Computed values

ordered Hf0.5Zr0.5S1.5Te0.5 (space group No. 156), +0.75% (0001) biaxial strain by HSE06+D3(BJ) -> V/N 23.2 A^3/atom
Ga3AlP2As2 (space group Pmm2), at 1.5 GPa by r2SCAN -> a 3.912 angstrom, b-axis lattice constant 3.913 angstrom, c lattice constant 11.05 angstrom, mass density 4.399 g/cc, mean nearest-neighbour distance 2.381 angstrom, d_min(Ga–first shell) 2.366 angstrom
GaPd4 (space group No. 65) by LDA (remark: doubtful: it includes the strain energy of another functional's geometry) -> heat of formation -0.27 eV/atom
TiSiO4 (space group No. 82), +1% (001) biaxial strain by SevenNet-0 (machine-learned potential) -> V/N 21.0 A^3/atom
ordered SbSeBr0.25Cl0.75 (space group No. 156), uniaxial strain ε = -1.2% along [1-100] by evGW@r²SCAN -> calculated energy gap 1.62 eV
ordered Mg0.25Cd0.5Hg0.25S (space group No. 38) by r²SCAN+D3(BJ) -> hole effective mass mh* harmonically averaged over directions 0.375 m₀
MgLaZn2Ge2 (space group P-3m1) by SevenNet-l3i5 (machine-learned potential) -> compression modulus 60 GPa
Cd4Mg3Se2Te5 (space group R3m) by HSE06 -> calculated energy gap 1.48 eV